Computed values

the reaction Ru(PhEt)(chd)* → Ru(cyclo[CH2CHCHCHCHCH])(PhEt)* + H* on Ru(10-15) precovered with 5.9 CO per nm², 1.69 nm² cell, PhEt: ethylbenzene, chd: 1,3-cyclohexadiene by r2SCAN+rVV10//rev-vdW-DF2 (remark: the same calculation in rev-vdW-DF2 missed its lab check on clean surfaces' barriers) => apparent activation energy relative to the gas-phase reactant -5.07 eV, ΔE$_{TS}$ relative to the clean surface (gas-phase reference for both) 0.84 eV
the reaction Ir(hfac)(CO)2* → Ir(CF3C(O)CC(CF3)O)(CO)2* + H* on Ir(211) precovered with 7.7 CO per nm², 1.82 nm² cell, hfac: hexafluoroacetylacetonate by rev-vdW-DF2 (remark: this method missed its lab check on clean surfaces' barriers) => apparent activation energy relative to the gas-phase reactant 0.10 eV, ΔE$_{TS}$ relative to the clean surface (gas-phase reference for both) 2.72 eV
reaction Mo(PhEt)2* → Mo(cyclo[C(CHCH3)CHCHCHCHCH])(PhEt)* + H* on Mo(321) precovered with 7.8 H per nm², 1.67 nm² cell, PhEt: ethylbenzene by rev-vdW-DF2 (remark: this method missed its lab check on clean surfaces' barriers; any barrier to entering the layer is left out) => apparent activation energy relative to the gas-phase reactant -4.43 eV